Task: estimate the r²SCAN+rVV10 result for RbS$_3$TlZr in P2$_1$/m, No. 11.
Answer: m$_h$* (17° from c*) 0.35 m0, b-axis hole effective mass 1.6 m0 and valence-band hole effective mass at an angle of 17° to a 1.6 m0

Q: What does r²SCAN+rVV10 give for Nb$_2$S$_{11}$Tl$_4$ in P$\bar{1}$, No. 2?
A: The hole effective mass at 8° from [11$\bar{1}$] is 0.87 m0, the hole effective mass at 14° from [111] is 2.0 m0 and the hole effective mass at 5° from [1$\bar{1}$0] is 6.8 m0.

Q: What does r²SCAN+U give for Cl$_4$CrV in C2/c, No. 15?
A: The m$_h$* (3° from c*) is 3.3 m0, the b-axis hole effective mass is 4.2 m0 and the valence-band hole effective mass at an angle of 3° to a is 43 m0.

Task: estimate the r²SCAN result for AcO$_9$Pu$_2$Rb$_3$ in P$\bar{3}$m1, No. 164.
Answer: hole effective mass in the ab plane 4.5 m0

Q: What does r²SCAN give for benavidesite (MnPb$_4$S$_{14}$Sb$_6$)?
A: The hole effective mass at 26° from [10$\bar{1}$] is 2.1 m0, the b-axis hole effective mass is 4.9 m0 and the hole effective mass at 35° from [101] is 6.2 m0.

Task: estimate the r²SCAN result for Mg$_5$Mo$_4$O$_{30}$Sr$_{10}$W in P$\bar{1}$, No. 2.
Answer: hole effective mass m$_h$* at 21° from the b* axis 1.7 m0, valence-band hole effective mass at an angle of 7° to a 3.7 m0 and hole effective mass at 10° from [1$\bar{1}$1] 3.9 m0

Q: What does r²SCAN+rVV10 give for BaCaMnSe$_3$ in Cmcm, No. 63?
A: The b-axis hole effective mass is 2.1 m0, the m$_h$* along c is 2.5 m0 and the hole effective mass along [100] is 13 m0.

Q: What does r²SCAN give for YBi2InO6 in P21/c?
A: The b-axis hole effective mass is 2.2 m0, the hole effective mass at 7° from the c axis is 3.1 m0 and the m$_h$ at 7° to the (100) plane normal is 9.1 m0.